First-principles data

DFT (PBE) predicts that LaGdV2O6 (P4/mmm) (at p = 4 GPa) (remark: not the ground state; doubtful) has a net magnetic moment of 0.7 μB per atom.
PBE+U predicts that Na2LiFeF6 (P2_1/c) has a net magnetic moment of 0.5 μB per atom.